Calculated properties

[PET-MAD-S 1.6 (machine-learned potential)] tetragonal LiHg2BSe4 (I-4), -1.5% biaxial strain in the (001) plane: strain energy = 2.558 meV/atom, average in-plane normal stress (+ tensile, − compressive) = -1.183 GPa
[DFT-r2SCAN] Ca3WO6 (C2/m), +1.5% uniaxial strain along [100]: strain energy = 1.786 meV/atom, uniaxial stress (tension positive) = 2.900 GPa
[DFT (LDA)] InGa3Te2Se2 (R3m), +1% biaxial strain in the (0001) plane: strain energy = 1.481 meV/atom, average in-plane normal stress (+ tensile, − compressive) = 0.867 GPa
[PET-MAD-S 1.6 (machine-learned potential)] monoclinic GeSiN2O (Cm), +0.5% biaxial strain in the (001) plane: strain energy = 0.508 meV/atom, average in-plane normal stress (+ tensile, − compressive) = 1.317 GPa
[PET-OMat-S (machine-learned potential)] CaAl2O4 (P21/m), +2.4% uniaxial strain along [100], other dimensions held: strain energy = 7.216 meV/atom, uniaxial stress (tension positive) = 8.842 GPa
[PBEsol+D3(BJ)-ATM] zinc-blende MgTe, +2% uniaxial strain along [001]: strain energy = 0.761 meV/atom, uniaxial stress (tension positive) = 0.394 GPa
[DFT-r2SCAN] cubic CdSe (F-43m), -3% biaxial strain in the (111) plane: strain energy = 14.93 meV/atom, average in-plane normal stress (+ tensile, − compressive) = -2.652 GPa
[r2SCAN+SOC] Ag2PtF6 (R-3), +2.25% shear strain between [1-100] and [0001]: strain energy = 0.231 meV/atom, shear component of the stress tensor = 0.233 GPa
[rev-vdW-DF2] 4H-SnS2 (P63mc), +3% biaxial strain in the (0001) plane: strain energy = 16.61 meV/atom, average in-plane normal stress (+ tensile, − compressive) = 3.768 GPa
[DFT-PBEsol] tetragonal SnCd4Se5 (I-4), +1% biaxial strain in the (001) plane: strain energy = 0.568 meV/atom, average in-plane normal stress (+ tensile, − compressive) = 0.302 GPa
[r2SCAN+D3(BJ)] TiZrSnS6 (Cm), -1.6% biaxial strain in the (001) plane: strain energy = 3.444 meV/atom, average in-plane normal stress (+ tensile, − compressive) = -1.618 GPa
[DFT-PBEsol] rock-salt CaTe (Fm-3m), +3% biaxial strain in the (110) plane: strain energy = 13.24 meV/atom, average in-plane normal stress (+ tensile, − compressive) = 2.188 GPa